DFT results

## NbRu<sub>2</sub>Be (space group Fm-3m, no. 225)
GGA-PBE results
density: 9.21 g/cm³
energy above competing phases: -59 meV/atom
cohesive energy: 6.34 eV/atom
states at Fermi level: 0.74 per eV per atom

## antimony telluride iodide (space group C2/m, no. 12)
r²SCAN+D4 results
density: 5.74 g/cm³
energy above competing phases: -24 meV/atom
expt.: SbTeI (orthorhombic): density = 5.96 g/cm³ (X-ray density)

## Nb<sub>3</sub>Ru (space group Fm-3m, no. 225)
r2SCAN meta-GGA results
density: 9.48 g/cm³
energy above competing phases: 14 meV/atom
cohesive energy: 6.63 eV/atom
states at Fermi level: 0.57 per eV per atom

## CaAlSiN3 (space group Cc)
r2SCAN meta-GGA results
density: 3.30 g/cm³
cohesive energy: 5.47 eV/atom
expt.: CaAlSiN3 (Cmc21): density = 3.26 g/cm³ (Eu2+-activated phosphor)

## cubic vanadium(III) nitride
r2SCAN meta-GGA results
density: 6.05 g/cm³
energy above competing phases: 132 meV/atom
cohesive energy: 5.95 eV/atom
states at Fermi level: 0.80 per eV per atom
expt.: density = 6.1 g/cm³ (300 K), cohesive energy = 6.24 eV per atom (NaCl type)

## Li4WO5 (space group I4)
r2SCAN meta-GGA results
density: 5.48 g/cm³
energy above competing phases: 30 meV/atom
cohesive energy: 5.21 eV/atom

## MoMnGaC (space group P63mc)
r2SCAN meta-GGA results
density: 7.86 g/cm³
energy above competing phases: 54 meV/atom
cohesive energy: 4.97 eV/atom
states at Fermi level: 0.44 per eV per atom

## CaBiBr<sub>2</sub> (space group R-3m, no. 166)
rev-vdW-DF2 results
density: 4.89 g/cm³
energy above competing phases: 39 meV/atom

## metaboric acid (space group Pmn2<sub>1</sub>, no. 31)
r2SCAN meta-GGA results
density: 2.85 g/cm³
energy above competing phases: 154 meV/atom
cohesive energy: 5.41 eV/atom
expt.: HBO2 (cubic, P-43n): density = 2.487 g/cm³ (single crystal)

## Na<sub>4</sub>O(O<sub>2</sub>) (space group P2/m, no. 10)
r²SCAN+rVV10 results
density: 2.31 g/cm³
energy above competing phases: 52 meV/atom
cohesive energy: 3.11 eV/atom

## LuPt<sub>2</sub>Si (space group Pnma, no. 62)
r2SCAN meta-GGA results
density: 14.63 g/cm³
energy above competing phases: -13 meV/atom
cohesive energy: 6.33 eV/atom
states at Fermi level: 0.34 per eV per atom

## Pb<sub>4</sub>SeBr<sub>6</sub> (space group Cm, no. 8)
r2SCAN meta-GGA results
density: 6.57 g/cm³
energy above competing phases: 25 meV/atom
cohesive energy: 2.95 eV/atom
expt.: Pb4SeBr6 (orthorhombic, Imm2): density = 6.84 g/cm³ (experimental, not from X-rays)

## SrLaSn<sub>2</sub>As<sub>3</sub> (space group R3m, no. 160)
r²SCAN+rVV10 results
density: 5.80 g/cm³
energy above competing phases: 30 meV/atom
cohesive energy: 4.15 eV/atom

## Zr<sub>2</sub>GeWN<sub>6</sub> (space group R3, no. 146)
r2SCAN meta-GGA results
density: 6.92 g/cm³
cohesive energy: 6.07 eV/atom

## AgCu2AsTe4 (space group I-42m)
r2SCAN meta-GGA results
density: 6.08 g/cm³
energy above competing phases: 11 meV/atom
cohesive energy: 2.88 eV/atom
states at Fermi level: 0.16 per eV per atom

## NaSr<sub>2</sub>IO<sub>6</sub> (space group P2<sub>1</sub>/c, no. 14)
r2SCAN meta-GGA results
density: 5.14 g/cm³
energy above competing phases: -56 meV/atom
cohesive energy: 4.28 eV/atom

## NdTc<sub>4</sub>Si<sub>2</sub> (space group Cmmm, no. 65)
r2SCAN meta-GGA results
density: 8.36 g/cm³
states at Fermi level: 0.818 per eV per atom

## KNaTiO<sub>3</sub> (space group Cmcm, no. 63)
r²SCAN+rVV10 results
density: 3.08 g/cm³
energy above competing phases: 6 meV/atom
cohesive energy: 5.30 eV/atom

## CaSnS<sub>2</sub> (space group R-3m, no. 166)
r²SCAN+rVV10 results
density: 3.86 g/cm³
cohesive energy: 4.37 eV/atom

## LaB<sub>3</sub>N<sub>4</sub> (space group P-6m2, no. 187)
r2SCAN meta-GGA results
density: 4.20 g/cm³
energy above competing phases: 152 meV/atom
cohesive energy: 6.53 eV/atom

## RaAcAu3Pb (space group P3m1)
GGA-PBEsol results
density: 11.98 g/cm³
states at Fermi level: 0.43 per eV per atom

## PtIn<sub>8</sub>Bi<sub>2</sub> (space group P4/mmm, no. 123)
r2SCAN meta-GGA results
density: 8.61 g/cm³
energy above competing phases: 91 meV/atom
cohesive energy: 2.78 eV/atom
states at Fermi level: 0.45 per eV per atom

## Ca<sub>2</sub>Tl<sub>5</sub>Sb (space group P4/mmm, no. 123)
r2SCAN meta-GGA results
density: 8.94 g/cm³
energy above competing phases: 105 meV/atom
cohesive energy: 2.49 eV/atom
states at Fermi level: 0.58 per eV per atom

## K<sub>2</sub>MgPdF<sub>6</sub> (space group I4/mmm, no. 139), treated as non-magnetic
rev-vdW-DF2 results
density: 3.57 g/cm³